Calculated properties

* initially bare W(110), after adsorbing 10.6 S per nm², 0.85 nm² cell: r²SCAN+rVV10 mean Bader charge of added S bonded to 3 W -0.72 e, average S–W bond length of added S bonded to 3 W 2.392 angstrom
* 4H-SiC(000-1) terminated by one H per top-layer C atom, after adsorption of 4.1 HF nm⁻², surface unit cell of 0.98 nm²: r²SCAN+rVV10 (remark: a rebuilt layer, which a real surface needn't reach; on the hexagonally stacked one of this polytype's two terraces) mean Bader charge of added F bonded to 1 Si -0.87 e, average F–Si bond length of added F bonded to 1 Si 1.591 angstrom